Relaxed structures from a DFT study of an O vacancy near the interface of Al2O3 on Al0.25Ga0.75N(0001)

They can include metastable forms and reference structures, such as a clean host or a free molecule. Learned potentials proposed many of the starting structures, and made any amorphous part.

A periodic cell (Al71Ga56H4N75O78), relaxed in r2SCAN:
284
Lattice="11.4785 0 0 -0.4415 11.47 0 -0.3357 -0.4538 23.5157" pbc="T T T"
N 5.591 3.198 0.035
N 2.551 4 0.093
N 10.97 4.8 0.138
N 7.878 5.511 0.083
N 0.806 10.101 0.061
N 0.362 1.689 0.2
N 8.748 2.409 0.174
N 4.72 6.312 0.198
N 6.928 8.612 0.178
N 3.954 9.354 0.244
N 6.54 0.182 0.313
N 1.746 7.091 0.27
N 10.054 7.851 0.327
N 9.114 10.928 0.329
Al 5.179 1.468 0.719
Ga 2.18 2.192 0.723
Ga 7.379 3.736 0.701
Ga 10.494 3.012 0.774
Ga 4.329 4.49 0.763
Ga 1.245 5.262 0.803
Ga 9.595 6.014 0.83
Ga 6.554 6.78 0.773
Al 3.495 7.594 0.838
Ga 2.565 10.637 0.753
Ga 10.956 11.344 0.805
Al 8.29 0.727 0.887
Ga 0.364 8.362 0.852
Ga 8.674 9.098 0.898
Al 5.672 9.851 0.855
N 5.167 1.4 2.66
N 2.152 2.174 2.693
N 10.52 2.973 2.718
N 7.398 3.73 2.689
N 4.315 4.495 2.717
N 6.523 6.803 2.729
N 3.397 7.567 2.725
N 5.658 9.898 2.741
N 2.55 10.676 2.713
N 10.947 11.373 2.748
N 8.238 0.686 2.762
N 1.247 5.306 2.752
N 9.618 6.017 2.776
N 0.396 8.309 2.792
N 8.724 9.092 2.815
Al 6.498 0.187 3.337
Al 3.441 0.936 3.333
Ga 5.636 3.198 3.318
Ga 2.549 3.978 3.344
Ga 4.751 6.291 3.346
Ga 3.867 9.37 3.344
Ga 0.366 1.696 3.359
Ga 8.735 2.477 3.358
Ga 10.957 4.75 3.386
Ga 7.832 5.509 3.358
Al 1.685 7.048 3.374
Ga 10.071 7.812 3.386
Ga 6.949 8.584 3.403
Ga 0.807 10.118 3.396
Ga 9.162 10.892 3.394
N 6.51 0.173 5.234
N 3.398 0.891 5.247
N 0.308 1.714 5.313
N 8.778 2.471 5.312
N 5.636 3.21 5.272
N 2.535 3.97 5.293
N 10.925 4.7 5.342
N 7.804 5.542 5.308
N 4.785 6.311 5.303
N 1.658 7.029 5.272
N 10.031 7.834 5.333
N 3.831 9.382 5.294
N 0.821 10.12 5.341
N 9.166 10.832 5.344
N 6.979 8.557 5.352
Ga 8.274 0.673 5.918
Ga 5.168 1.424 5.899
Ga 2.092 2.184 5.947
Al 10.5 2.951 5.948
Ga 7.408 3.729 5.912
Ga 4.31 4.503 5.887
Ga 9.601 6.02 5.918
Al 6.519 6.8 5.905
Ga 3.42 7.577 5.918
Ga 0.342 8.32 5.941
Al 8.726 9.077 5.927
Ga 5.622 9.863 5.916
Al 2.545 10.626 5.923
Ga 11.384 -0.09 5.963
Ga 1.217 5.249 5.955
N 5.148 1.434 7.846
N 4.251 4.485 7.824
N 6.515 6.792 7.79
N 8.737 9.077 7.819
N 2.559 10.594 7.821
N -0.067 -0.067 7.922
N 8.269 0.69 7.872
N 2.048 2.212 7.923
N 10.489 2.889 7.855
N 7.429 3.688 7.86
N 1.238 5.211 7.928
N 9.608 6 7.857
N 3.415 7.613 7.871
N 0.338 8.302 7.889
N 5.567 9.862 7.864
Ga 5.614 3.228 8.426
Ga 4.739 6.285 8.414
Ga 6.945 8.6 8.435
Ga 6.488 0.18 8.502
Ga 3.386 0.906 8.512
Al 0.32 1.675 8.547
Al 8.736 2.43 8.451
Al 2.557 3.954 8.484
Ga 10.89 4.704 8.508
Ga 7.829 5.514 8.459
Ga 1.663 7.035 8.519
Ga 10.046 7.778 8.51
Al 3.838 9.365 8.481
Ga 0.806 10.08 8.538
Ga 9.175 10.864 8.483
N 8.755 2.436 10.328
N 4.735 6.259 10.331
N 5.584 3.265 10.351
N 2.627 3.955 10.393
N 7.797 5.524 10.402
N 6.909 8.666 10.367
N 3.826 9.397 10.386
N 9.181 10.848 10.419
N 6.44 0.184 10.464
N 3.361 0.863 10.478
N 0.289 1.66 10.5
N 10.846 4.672 10.476
N 1.666 7 10.495
N 10.043 7.74 10.455
N 0.851 10.027 10.505
Ga 7.39 3.698 10.886
Ga 1.203 5.165 10.902
Ga 6.474 6.833 10.948
Ga 5.114 1.512 11.028
Al 10.422 2.902 11.046
Al 4.353 4.539 10.986
Ga 3.467 7.572 10.989
Ga 8.714 9.076 10.991
Al 5.578 9.881 10.982
Ga 8.262 0.66 11.062
Ga 2.09 2.196 11.087
Al 2.541 10.599 11.14
Ga -0.542 11.251 11.131
Ga 9.517 5.988 11.186
Ga 0.316 8.239 11.162
H 8.331 0.626 12.589
O 7.306 3.373 12.702
O 4.689 4.775 12.743
O 1.095 4.901 12.732
O 6.536 7.268 12.723
O 5.319 9.837 12.719
O 4.673 2.103 12.779
O 3.81 7.451 12.801
O 8.972 8.894 12.811
O 10.358 2.932 12.867
O -0.343 10.571 12.904
O 1.909 2.316 13.002
O 8.967 6.061 13.02
O 0.187 7.816 13.045
O 2.562 10.861 13
Al 0.529 3.392 13.599
Al 5.638 3.424 13.588
Al 8.081 7.579 13.561
Al 5.281 8.228 13.702
Al 8.669 2.859 13.772
Al 3.933 5.994 13.822
Al 0.798 6.31 13.776
Al 4.223 10.691 13.84
Al 10.442 9.094 13.951
Al 3.386 2.016 14.087
Al 0.946 11.073 14.066
O 8.524 1.275 14.6
O 5.382 0.539 14.67
O -0.398 5.436 14.678
O 2.357 6.116 14.665
O 0.264 0.807 14.826
Al 9.31 5.68 14.821
O 6.903 8.501 14.751
O 4.111 3.509 14.892
O 5.055 6.722 14.936
O 4.245 9.284 14.876
O 6.653 3.028 14.997
O 9.544 7.606 14.976
O 9.04 3.922 15.095
O 0.665 9.645 15.117
O 9.349 10.177 15.098
Al 9.995 0.437 15.174
O 0.78 3.322 15.336
Al 6.819 1.175 15.44
O 7.521 5.831 15.555
Al 7.865 9.557 15.846
Al 6.46 7.19 16.021
Al 7.489 4.077 16.225
Al -0.121 4.704 16.328
Al 0.466 1.852 16.365
Al 2.353 6.304 16.434
O 7.057 10.982 16.401
Al 3.311 0.757 16.604
Al 4.387 3.796 16.629
Al 3.976 9.06 16.56
O 10.253 1.265 16.694
O 2.479 8.075 16.689
O 9.747 5.712 16.843
Al 0.953 9.08 16.756
Al 9.581 7.487 16.884
O 0.784 6.017 16.998
O 7.933 8.179 16.989
O 6.451 1.715 17.072
O 5.265 7.969 17.218
O 5.944 4.466 17.26
O 3.308 5.102 17.328
O 10.781 8.742 17.29
O 3.748 10.714 17.282
O 1.603 0.83 17.401
O 3.805 2.3 17.401
O -0.127 3.317 17.533
O 8.547 3.706 17.715
Al 7.147 0.424 17.898
Al 9.635 2.341 17.944
O 1.548 9.717 18.369
Al 9.105 5.257 18.555
O 8.551 1.064 18.691
O 9.714 7.138 18.895
Al 5.066 7.609 18.943
Al 1.514 -0.148 18.996
Al 10.249 9.149 18.977
O 5.849 10.794 19.039
Al 5.969 4.613 19.054
O -0.624 10.884 19.116
Al 3.553 2.338 19.181
Al 2.934 5.236 19.217
Al 4.044 10.591 19.18
Al 0.296 3.387 19.331
O 2.157 3.526 19.267
O 4.68 5.936 19.336
O 3.734 8.747 19.264
O 8.689 10.007 19.28
O 3.291 0.543 19.414
O 10.691 1.987 19.442
O 10.678 4.845 19.449
O 1.701 6.556 19.4
Al 1.94 8.35 19.548
Al 9.89 0.353 19.585
O 7.576 5.168 19.604
O 5.004 3.233 19.659
Al -0.178 6.567 19.683
Al 7.062 9.697 19.709
O 6.483 8.084 19.798
O 0.11 8.413 19.98
O 1.55 -0.35 20.994
O 0.547 3.548 21.219
O 3.079 5.035 21.16
O 3.95 10.567 21.154
O 9.362 0.541 21.317
O 6.766 1.957 21.288
O 3.426 2.204 21.302
O 2.047 8.597 21.359
Al 5.348 2.9 21.529
O 8.962 3.772 21.477
O 5.847 4.728 21.499
Al 7.63 5.086 21.537
O 10.803 6.271 21.454
O 7.189 9.746 21.495
Al 3.132 0.367 21.55
O 8.016 6.886 21.61
O 4.824 7.59 21.593
O 10.014 9.203 21.637
Al 0.46 9.518 21.624
Al 2.246 3.571 21.725
Al 6.624 8.039 21.738
Al 8.389 2.037 21.797
Al 10.607 4.468 21.755
Al 4.487 5.84 21.842
Al 3.671 8.95 21.892
Al 9.636 7.467 22.014
Al 8.736 10.4 22.023
H 0.007 1.212 22.694
H 6.251 -0.287 22.803
H 1.374 6.662 22.765
N 3.155 0.457 23.509

A periodic cell (Al71Ga56H4N75O78), relaxed in r2SCAN:
284
Lattice="11.4785 0 0 -0.4415 11.47 0 -0.3357 -0.4538 23.5157" pbc="T T T"
N 3.494 0.883 0.021
N 5.58 3.174 0.042
N 2.531 3.998 0.13
N 10.951 4.794 0.115
N 7.846 5.491 0.073
N 0.804 10.089 0.073
N 0.356 1.682 0.195
N 8.725 2.394 0.151
N 4.714 6.283 0.22
N 6.925 8.589 0.195
N 6.536 0.16 0.318
N 1.737 7.079 0.284
N 10.044 7.844 0.331
N 3.953 9.32 0.265
N 9.116 10.923 0.327
Al 5.175 1.455 0.73
Ga 2.18 2.176 0.723
Ga 10.475 3.007 0.747
Ga 7.35 3.716 0.69
Ga 4.322 4.458 0.776
Ga 1.219 5.254 0.808
Ga 9.573 6 0.811
Ga 6.542 6.761 0.79
Ga 2.569 10.619 0.761
Ga 10.957 11.34 0.806
Al 8.282 0.717 0.879
Al 3.486 7.569 0.853
Ga 0.356 8.351 0.857
Ga 8.67 9.093 0.901
Al 5.668 9.833 0.866
N 5.162 1.397 2.673
N 2.141 2.171 2.699
N 10.503 2.974 2.7
N 7.387 3.729 2.688
N 4.305 4.492 2.733
N 6.513 6.802 2.742
N 3.388 7.562 2.738
N 2.543 10.672 2.722
N 10.938 11.375 2.748
N 8.23 0.686 2.758
N 1.227 5.309 2.76
N 9.6 6.018 2.764
N 0.383 8.31 2.796
N 8.716 9.095 2.818
N 5.653 9.896 2.751
Al 6.492 0.189 3.341
Al 3.433 0.936 3.332
Ga 0.351 1.702 3.348
Ga 8.723 2.479 3.35
Ga 5.628 3.197 3.322
Ga 2.535 3.979 3.339
Ga 3.86 9.368 3.346
Ga 10.935 4.75 3.377
Ga 7.821 5.505 3.359
Ga 4.742 6.288 3.354
Al 1.671 7.051 3.375
Ga 10.059 7.81 3.383
Ga 6.942 8.583 3.408
Ga 0.798 10.12 3.392
Ga 9.153 10.896 3.391
N 6.503 0.191 5.242
N 3.39 0.905 5.248
N 0.288 1.73 5.304
N 8.764 2.485 5.307
N 5.627 3.226 5.279
N 2.523 3.987 5.292
N 10.902 4.713 5.336
N 7.791 5.553 5.312
N 4.78 6.327 5.311
N 1.648 7.051 5.271
N 10.018 7.846 5.335
N 3.824 9.398 5.296
N 0.808 10.137 5.337
N 9.154 10.847 5.343
N 6.971 8.569 5.359
Ga 8.269 0.692 5.923
Ga 5.157 1.444 5.902
Ga 2.074 2.196 5.924
Al 10.481 2.965 5.943
Ga 7.399 3.743 5.915
Ga 4.3 4.521 5.881
Ga 1.196 5.27 5.931
Ga 9.582 6.034 5.921
Al 6.514 6.814 5.916
Ga 3.413 7.595 5.912
Ga 0.329 8.341 5.936
Al 8.716 9.095 5.927
Ga 5.616 9.879 5.91
Al 2.533 10.642 5.915
Ga 11.371 -0.074 5.955
N 4.237 4.523 7.822
N 6.514 6.817 7.809
N 8.729 9.109 7.82
N 2.543 10.623 7.812
N -0.079 -0.042 7.913
N 8.268 0.722 7.88
N 5.135 1.474 7.856
N 2.02 2.235 7.894
N 10.466 2.914 7.855
N 7.418 3.713 7.866
N 1.213 5.252 7.897
N 9.583 6.024 7.864
N 3.413 7.648 7.866
N 0.324 8.338 7.887
N 5.564 9.895 7.857
Ga 5.607 3.277 8.432
Al 2.522 3.984 8.421
Ga 4.731 6.324 8.413
Ga 6.94 8.637 8.437
Ga 6.485 0.213 8.49
Ga 3.36 0.938 8.487
Al 0.296 1.699 8.528
Al 8.717 2.463 8.476
Ga 10.877 4.731 8.49
Ga 7.814 5.522 8.49
Ga 1.658 7.072 8.49
Ga 10.031 7.805 8.498
Al 3.834 9.407 8.468
Ga 0.793 10.116 8.542
Ga 9.174 10.894 8.492
N 2.564 3.99 10.303
N 4.73 6.321 10.346
N 6.435 0.246 10.446
N 8.732 2.484 10.363
N 5.555 3.354 10.369
N 10.032 7.768 10.445
N 6.91 8.724 10.372
N 3.83 9.465 10.361
N 9.196 10.886 10.432
N 3.321 0.919 10.454
N 0.252 1.688 10.485
N 10.839 4.707 10.455
N 7.776 5.527 10.451
N 1.675 7.058 10.462
N 0.842 10.075 10.522
Ga 5.086 1.561 10.935
Al 4.248 4.611 10.912
Ga 1.193 5.231 10.861
Ga 6.48 6.89 10.938
Ga 2.021 2.25 11.016
Al 10.418 2.949 11.046
Ga 7.351 3.703 11.007
Ga 3.466 7.659 10.971
Ga 8.722 9.121 10.996
Al 5.57 9.952 10.995
Ga 8.258 0.692 11.08
Ga 0.314 8.277 11.11
Al 2.55 10.647 11.149
Ga -0.094 -0.173 11.181
Ga 9.519 6.012 11.163
H 8.357 0.588 12.598
O 4.653 2.183 12.67
O 3.931 4.811 12.683
O 1.047 5.1 12.685
O 6.561 7.338 12.713
O 5.319 9.953 12.72
O 7.341 3.161 12.829
O 3.836 7.651 12.785
O 9.046 8.949 12.822
O 1.877 2.657 12.927
O 10.404 3.012 12.867
O 8.998 6.099 13.011
O 0.205 7.919 13.009
O -0.281 10.742 13.012
O 2.618 10.879 12.975
Al 3.464 3.232 13.424
Al 8.13 7.623 13.524
Al 0.454 3.671 13.659
Al 5.348 8.393 13.688
Al 8.824 2.809 13.847
Al 3.89 6.218 13.777
Al 0.8 6.448 13.78
Al 5.947 2.517 13.877
Al 10.556 9.141 13.943
Al 4.276 10.948 13.944
O 6.092 0.703 14.137
Al 1.174 11.012 14.12
O 8.94 1.188 14.592
O -0.344 5.411 14.627
O 2.353 6.227 14.666
O 7.029 8.527 14.747
O 4.502 3.478 14.84
Al 9.348 5.723 14.801
O 5.084 6.827 14.881
O 4.468 9.447 14.941
O 9.619 7.605 14.999
O 0.719 0.747 15.11
O 9.159 3.971 15.091
O 0.772 9.543 15.091
O 9.582 10.161 15.148
Al 10.403 0.395 15.221
O 7.055 2.738 15.262
Al 7.284 0.906 15.422
O 0.848 3.382 15.377
O 7.538 5.819 15.528
Al 8.117 9.46 15.832
Al 6.516 7.211 15.993
Al 7.61 4.125 16.236
Al -0.112 4.743 16.346
Al 4.36 0.668 16.432
Al 2.37 6.346 16.446
O 7.347 10.908 16.402
Al 0.682 1.952 16.559
Al 4.441 3.834 16.587
Al 4.083 9.039 16.577
O 10.465 1.261 16.741
O 2.565 8.1 16.721
Al 1.027 9.096 16.775
O 6.085 1.088 16.867
O 9.764 5.683 16.852
O 0.764 6.123 16.935
Al 9.681 7.45 16.956
O 8.018 8.126 17
O 3.819 2.277 17.163
O 3.323 5.095 17.244
O 5.336 7.91 17.234
O 6.01 4.359 17.262
O 10.842 8.762 17.317
O 3.961 10.585 17.446
O -0.137 3.403 17.564
O 8.573 3.682 17.713
Al 7.149 0.212 17.899
Al 9.689 2.344 17.901
O 1.574 1.328 18.043
O 1.579 9.78 18.382
O 8.514 1.06 18.532
Al 9.114 5.225 18.6
Al 3.282 2.227 18.851
O 9.756 7.101 18.895
Al 5.087 7.553 18.954
Al 10.316 9.204 18.99
Al 1.549 -0.104 19.124
Al 5.919 4.522 19.077
O 5.943 10.688 19.133
O 2.125 3.596 19.233
O 8.709 9.996 19.212
O -0.613 10.921 19.183
Al 2.948 5.21 19.256
O 4.668 5.888 19.299
O 3.767 8.687 19.339
Al 4.121 10.537 19.291
Al 0.297 3.34 19.352
O 1.717 6.553 19.376
Al 9.841 0.371 19.539
O 3.43 0.512 19.521
O 10.56 2.039 19.467
O 4.812 3.168 19.548
O 10.675 4.825 19.531
O 7.553 5.109 19.595
Al 1.968 8.354 19.554
Al -0.149 6.562 19.712
Al 7.143 9.563 19.731
O 6.515 7.978 19.819
O 0.142 8.417 19.976
O 1.595 -0.362 21.034
O 6.718 1.98 21.221
O 0.551 3.488 21.234
O 3.054 5.031 21.189
O 4.006 10.512 21.23
O 9.277 0.515 21.266
O 3.408 2.2 21.441
Al 5.231 2.84 21.432
O 5.802 4.666 21.429
O 2.055 8.572 21.377
O 8.941 3.753 21.48
Al 7.6 5.035 21.528
O 10.839 6.281 21.475
O 7.252 9.649 21.502
Al 3.193 0.368 21.558
O 8.034 6.828 21.617
O 4.84 7.533 21.619
O 10.031 9.192 21.626
Al 0.482 9.505 21.645
Al 10.602 4.453 21.709
Al 8.335 2.027 21.771
Al 2.244 3.548 21.764
Al 6.636 7.972 21.769
Al 4.477 5.795 21.874
Al 3.683 8.895 21.916
Al 9.642 7.452 22.019
Al 8.754 10.389 22.025
H 0.018 1.209 22.688
H 6.224 -0.314 22.808
H 1.365 6.65 22.779

A periodic cell (Al71Ga56H4N75O78, charge +2), relaxed in r2SCAN:
284
Lattice="11.4785 0 0 -0.4415 11.47 0 -0.3357 -0.4538 23.5157" pbc="T T T"
N 3.494 0.879 0.026
N 5.583 3.17 0.033
N 2.536 3.993 0.144
N 10.955 4.791 0.131
N 7.844 5.484 0.067
N 0.809 10.089 0.06
N 0.357 1.68 0.204
N 8.724 2.389 0.157
N 4.716 6.278 0.213
N 6.921 8.582 0.202
N 6.537 0.155 0.322
N 1.737 7.076 0.285
N 10.046 7.843 0.331
N 3.951 9.318 0.269
N 9.119 10.915 0.342
Al 5.177 1.452 0.737
Ga 2.179 2.172 0.739
Ga 7.351 3.711 0.697
Ga 10.474 3.001 0.76
Ga 4.328 4.454 0.783
Ga 1.223 5.253 0.821
Ga 9.57 6 0.816
Ga 6.541 6.753 0.797
Ga 2.567 10.617 0.771
Ga 10.961 11.336 0.816
Al 8.282 0.711 0.89
Al 3.487 7.564 0.856
Ga 0.358 8.352 0.858
Ga 8.669 9.085 0.911
Al 5.667 9.831 0.875
N 5.159 1.397 2.678
N 2.138 2.169 2.71
N 10.499 2.971 2.71
N 7.382 3.728 2.692
N 4.304 4.491 2.738
N 6.508 6.8 2.747
N 3.385 7.561 2.741
N 2.54 10.671 2.728
N 8.226 0.684 2.767
N 1.226 5.308 2.77
N 9.595 6.019 2.768
N 0.381 8.313 2.798
N 8.711 9.092 2.826
N 5.648 9.896 2.758
N 10.936 11.373 2.756
Al 6.487 0.188 3.348
Al 3.43 0.934 3.339
Ga 5.625 3.195 3.327
Ga 2.533 3.978 3.346
Ga 0.347 1.7 3.356
Ga 8.718 2.477 3.355
Ga 10.931 4.75 3.377
Ga 7.817 5.504 3.362
Ga 4.737 6.287 3.359
Al 1.668 7.053 3.378
Ga 10.056 7.811 3.385
Ga 6.937 8.583 3.411
Ga 3.855 9.368 3.351
Ga 0.795 10.12 3.401
Ga 9.149 10.895 3.395
N 6.494 0.193 5.253
N 3.384 0.906 5.259
N 0.281 1.729 5.316
N 8.754 2.487 5.316
N 5.619 3.227 5.288
N 2.516 3.986 5.303
N 10.895 4.715 5.339
N 7.783 5.555 5.317
N 4.768 6.33 5.32
N 1.64 7.055 5.277
N 10.011 7.851 5.34
N 3.815 9.402 5.306
N 6.961 8.574 5.365
N 0.803 10.14 5.351
N 9.145 10.85 5.352
Ga 8.259 0.694 5.922
Ga 5.149 1.446 5.905
Ga 2.068 2.194 5.925
Al 10.473 2.969 5.94
Ga 7.39 3.745 5.912
Ga 4.293 4.522 5.881
Ga 1.187 5.274 5.925
Ga 9.577 6.038 5.912
Al 6.505 6.819 5.908
Ga 3.402 7.601 5.912
Ga 0.32 8.344 5.936
Al 8.707 9.097 5.926
Ga 5.605 9.881 5.914
Al 2.526 10.645 5.925
Ga 11.361 -0.075 5.957
N 4.227 4.524 7.833
N 6.501 6.827 7.803
N 8.714 9.114 7.827
N 2.535 10.633 7.838
N -0.098 -0.045 7.928
N 8.25 0.728 7.89
N 5.124 1.478 7.871
N 2.013 2.23 7.908
N 10.454 2.92 7.858
N 7.403 3.72 7.874
N 1.2 5.258 7.9
N 9.578 6.032 7.861
N 3.397 7.662 7.875
N 0.313 8.345 7.896
N 5.548 9.901 7.873
Ga 5.595 3.276 8.429
Al 2.505 3.987 8.406
Ga 4.718 6.336 8.387
Ga 6.925 8.641 8.428
Ga 6.469 0.218 8.489
Ga 3.358 0.946 8.501
Al 0.282 1.7 8.511
Al 8.705 2.471 8.464
Ga 10.866 4.738 8.479
Ga 7.806 5.538 8.46
Ga 1.644 7.075 8.485
Ga 10.019 7.812 8.49
Al 3.821 9.414 8.482
Ga 0.782 10.119 8.537
Ga 9.148 10.898 8.486
N 2.542 3.992 10.293
N 4.712 6.334 10.322
N 8.716 2.499 10.364
N 5.544 3.354 10.392
N 7.768 5.554 10.423
N 10.017 7.781 10.446
N 6.888 8.725 10.374
N 3.816 9.478 10.406
N 9.148 10.896 10.446
N 6.415 0.249 10.464
N 3.33 0.935 10.51
N 0.236 1.685 10.476
N 10.825 4.712 10.458
N 1.657 7.062 10.469
N 0.833 10.085 10.541
Al 4.229 4.627 10.848
Ga 1.175 5.236 10.851
Ga 6.459 6.891 10.908
Ga 5.097 1.577 10.98
Ga 1.997 2.257 10.987
Al 10.412 2.952 11.024
Ga 7.354 3.748 10.953
Ga 3.446 7.651 10.964
Ga 8.694 9.114 10.989
Al 5.569 9.95 10.988
Ga -0.133 -0.174 11.133
Ga 8.233 0.713 11.058
Ga 9.507 6.019 11.149
Ga 0.295 8.276 11.11
Al 2.529 10.665 11.152
H 8.227 0.731 12.598
O 3.966 4.782 12.629
O 1.066 5.068 12.682
O 6.52 7.285 12.702
O 4.776 2.158 12.828
O 7.363 3.341 12.834
O 3.828 7.623 12.783
O 8.962 8.907 12.819
O 5.377 9.965 12.757
O 1.886 2.616 12.922
O 10.41 2.956 12.862
O 8.975 6.059 13.003
O 0.159 7.888 13.016
O -0.398 10.672 12.963
O 2.582 10.92 13.094
Al 3.443 3.233 13.387
Al 8.08 7.558 13.514
Al 0.452 3.65 13.654
Al 5.332 8.299 13.704
Al 8.835 2.776 13.784
Al 3.858 6.171 13.772
Al 0.764 6.413 13.776
Al 5.923 3.067 13.85
Al 10.445 9.056 13.929
Al 4.24 10.737 13.869
Al 0.986 10.937 14.038
O 8.786 1.173 14.625
O -0.381 5.332 14.595
O 2.324 6.21 14.655
O 6.968 8.489 14.744
O 4.436 3.718 14.811
Al 9.314 5.666 14.793
O 5.387 0.517 14.946
O 5.065 6.768 14.876
O 4.307 9.34 14.917
O 9.597 7.574 14.976
O 0.674 0.721 15.051
O 9.082 3.898 15.077
O 0.765 9.533 15.088
O 9.519 10.145 15.133
Al 10.32 0.382 15.216
O 6.866 2.733 15.256
O 0.874 3.36 15.363
Al 7.176 0.953 15.532
O 7.505 5.769 15.484
Al 8.059 9.43 15.826
Al 6.498 7.158 16.002
Al 7.604 4.092 16.266
Al -0.117 4.729 16.337
Al 2.342 6.345 16.437
O 7.264 10.878 16.398
Al 0.669 1.94 16.528
Al 4.441 3.917 16.592
Al 4.064 9.011 16.606
Al 4.802 0.781 16.654
O 10.447 1.281 16.697
O 2.547 8.086 16.727
O 9.729 5.648 16.808
Al 1.001 9.063 16.765
O 0.717 6.153 16.878
Al 9.674 7.423 16.949
O 7.995 8.077 16.971
O 3.908 2.257 17.056
O 6.375 1.278 17.194
O 3.29 5.101 17.245
O 5.33 7.893 17.221
O 6.014 4.399 17.268
O 10.813 8.761 17.287
O 4.028 10.654 17.349
O -0.122 3.392 17.548
O 8.583 3.643 17.719
O 1.636 1.295 17.936
Al 9.747 2.344 17.932
Al 7.358 0.133 18.013
O 1.6 9.78 18.332
O 8.66 1.045 18.607
Al 9.113 5.212 18.599
Al 3.292 2.221 18.786
O 9.755 7.084 18.857
Al 5.095 7.546 18.954
Al 10.318 9.2 18.969
Al 1.589 -0.107 19.078
Al 5.922 4.521 19.112
O 5.98 10.63 19.134
O 2.141 3.58 19.174
O 8.707 9.984 19.164
O -0.575 10.905 19.159
Al 2.954 5.202 19.268
O 4.663 5.885 19.286
O 1.723 6.546 19.346
O 3.781 8.718 19.254
Al 4.16 10.545 19.303
O 3.47 0.513 19.448
Al 0.331 3.387 19.357
O 10.682 2.034 19.477
O 4.797 3.158 19.499
O 10.689 4.834 19.484
Al 1.978 8.353 19.523
Al 9.954 0.393 19.614
O 7.566 5.097 19.59
Al -0.15 6.562 19.701
Al 7.178 9.501 19.748
O 6.528 7.933 19.819
O 0.151 8.41 19.938
O 1.624 -0.359 20.996
O 6.731 1.978 21.2
O 0.581 3.545 21.225
O 3.064 5.014 21.176
O 4.009 10.514 21.214
O 9.322 0.511 21.298
O 2.071 8.577 21.34
O 3.415 2.189 21.43
Al 5.236 2.821 21.434
O 5.804 4.655 21.387
O 8.963 3.744 21.474
Al 7.612 5.025 21.532
O 10.833 6.276 21.458
O 7.281 9.621 21.504
Al 3.196 0.368 21.581
O 8.04 6.818 21.619
O 4.831 7.535 21.599
O 10.045 9.191 21.604
Al 0.498 9.51 21.632
Al 10.614 4.455 21.745
Al 8.342 2.024 21.784
Al 2.26 3.542 21.791
Al 6.638 7.953 21.79
Al 4.481 5.79 21.87
Al 3.684 8.899 21.93
Al 9.646 7.45 22.021
Al 8.768 10.379 22.047
H 0.017 1.205 22.698
H 6.228 -0.316 22.812
H 1.364 6.64 22.78
